Task: estimate the HSE06+D3 result for HfAu [P4/nmm].
Answer: volume 18.5 Å³ per atom